compound & symmetry & case & theory & remark & result \\
\hline
monoclinic HfO$_2$ & P2$_1$/c & Ba$_{\mathrm{Hf}}$-Ta$_{\mathrm{Hf}}$, lowest-energy configuration for each charge state & HSE06 & the supercell may bias an open shell's anisotropy; not checked against measurements & Fermi level above E$_V$ at which the stable charge state changes between -1 and -2, for a hydrostatic volume change of -1.5% 5.013 eV; Fermi level above E$_V$ at which the stable charge state changes between -1 and -2, for a hydrostatic volume change of +1.5% 4.987 eV; thermodynamic transition level ε(-1/-2) relative to the valence band maximum under -2% biaxial strain in the (001) plane 5.247 eV; thermodynamic transition level ε(-1/-2) relative to the valence band maximum under +2% biaxial strain in the (001) plane 4.875 eV; (-1/-2) charge transition level above the VBM at -1% strain under uniaxial stress along [100] 5.032 eV; (-1/-2) charge transition level above the VBM at +1% strain under uniaxial stress along [100] 4.947 eV \\
the gas-phase protolysis Ru(CH3)Cp(CO)2 + HI → Ru(CH3)I(CO)2 + CpH & - & - & transition-state theory with Eckart tunneling on r2SCAN-D4//ωB97X-D3(BJ) & the same calculation in ωB97M-V missed its lab check on rates & log10 k$_{HPL}$ at 100 °C (k in cm³/molecule/s) -27.7; log10 k$_{HPL}$ at 200 °C (k in cm³/molecule/s) -24.8; log10 k$_{HPL}$ at 300 °C (k in cm³/molecule/s) -22.8; log10 k$_{HPL}$ at 400 °C (k in cm³/molecule/s) -21.4 \\
amorphous gallium zinc oxide with an atomic Ga:Zn ratio of 5:1 & - & O atom (neighbours Ga at 1.82 Å (which has 4 O), Zn at 1.95 Å (4 O), Ga at 2.01 Å (4 O); 2.88 Å from the defect) at an O vacancy (charge 0; the missing O was bonded to 3 Ga; nearest metals Ga at 1.5 Å, Ga at 1.5 Å, Ga at 2.0 Å, Ga at 3.2 Å and Zn at 3.3 Å) & HSE06 ΔSCF on r2SCAN geometries & not checked against measurements; a learned potential made the glass & O 1s binding energy relative to the average for oxygen in the defect-free film -0.88 eV \\
the reaction cyclo[CH(SiH2)CHCHCHCH]* → (Cp)* + SiH2* on Co/Si-terminated CoSi2(110) & - & - & r2SCAN+rVV10//rev-vdW-DF2 & the same calculation in rev-vdW-DF2 missed its lab check & forward barrier E$_a$,fwd, referenced to the adsorbed reactant 0.69 eV \\